Task: estimate the PET-MAD (a learned potential) result for O2 with 3/4 ML coadsorbed oxygen on a V(110)-supported Re monolayer at -4.8% strain.
Answer: O2 dissociation barrier 0.00 eV and O2 dissociative adsorption energy -5.38 eV

Task: estimate the PET-MAD (a learned potential) result for the Si⁰–Si³⁺–NH diffusion pathway of carbon, with the NH group in place of oxygen, for entry 1 (2.39 Å Si–Si bond, 118° Si–O–Si angle) in model A of the Si(001)–SiO2 interface.
Answer: energy change in the hop 1.95 eV and migration barrier 2.77 eV

Q: What does r2SCAN (our DFT code, k points: 12) give for O* on the Re monolayer of Re/Ir/Pd(111) with -4.9% applied strain (remark: may be unconverged)?
A: The change in work function at 1/4 ML is 0.01 eV.

Task: estimate the PET-MAD (a learned potential) result for the Σ3(112) GB of Mo with O_i at site 2 and S_Mo at the tight site (2× cell).
Answer: segregation energy per defect -1.39 eV, boundary energy -1.24 J/m² and excess volume 0.864 Å

Task: estimate the r2SCAN (CP2K, relaxed) result for the O–Si⁴⁺–O hop of S around site 128 (∠Si–O–Si = 166° and 131°) in a-SiO2 with one V_O.
Answer: energy change in the hop -0.237 eV and migration barrier 2.02 eV

Q: What does PET-MAD (a learned potential) give for a Σ17(530) molybdenum grain boundary with boron segregated to interstitial site 1?
A: The segregation energy per defect is -2.74 eV, the boundary energy is 0.271 J/m² and the excess volume is 0.295 Å.

Task: estimate the a tunnelling model on r2SCAN (VASP, relaxed) result for the P_Si defect coordinated to 1 Ni and 4 Si at site 4 in plane 2 of Si/a-Ni0.50Si0.50 junction sample 2.
Answer: log10 of the contact resistivity in Ω cm² -9.31

Q: What does PET-MAD (a learned potential) give for the Rh Σ11(113) grain boundary with F at interstitial site 1?
A: The segregation energy per defect is -1.43 eV and the excess volume is 0.974 Å.

Task: estimate the r2SCAN (our DFT code, on a learned potential's structure) result for a Σ5(310) grain boundary in W with O in hole 1.
Answer: specific resistance 2.118 fΩ m²

Q: What does r2SCAN (our DFT code, on a learned potential's structure) give for a Σ7(123) grain boundary in Cu with S for its roomy atom?
A: The specific resistance is 0.8965 fΩ m².

Q: What does PET-MAD (a learned potential) give for a Σ27(552) Mo GB with one S_Mo at the large-volume site and another at the small-volume site?
A: The segregation energy per defect is -1.81 eV and the excess volume is 1.06 Å.

Task: estimate the PET-MAD (a learned potential) result for the Si⁰–Si²⁺–O migration pathway for calcium at the interface between (001) silicon and SiO2 (strain +8.0%, charge state +1, model A, entry 20: Si–Si = 2.36 Å, Si–O–Si = 139°).
Answer: energy change in the hop 0.716 eV and migration barrier 0.885 eV

Task: estimate the PET-MAD (a learned potential) result for the C jump along the O-Si⁴⁺-O unit at site 8, with Si-O-Si angles of 129° and 153°, in model A of the Si(110)/SiO2 interface strained by +6.0%.
Answer: energy change in the hop -0.821 eV and migration barrier 1.57 eV

Task: estimate the r2SCAN (our DFT code, relaxing) result for a Σ5(310) grain boundary in Cu with a vacancy at the loose site.
Answer: segregation energy per defect 0.206 eV, excess volume 0.926 Å and specific resistance 0.3548 fΩ m²

Q: What does ωB97M-V (PySCF, def2-TZVPD) give for the insertion reaction of AlF with the H3Sn–PH2 σ bond?
A: The binding energy of the complex is 12.71 kJ/mol, the insertion barrier is 84.44 kJ/mol and the reaction energy is -87.73 kJ/mol.

Task: estimate the PET-OMATPES (a learned potential) result for a Σ5(210) cobalt grain boundary with co-segregated H at interstitial positions 2 and 3 and P at the loose substitutional site.
Answer: segregation energy per defect -0.752 eV, boundary energy -1.12 J/m² and excess volume 1.17 Å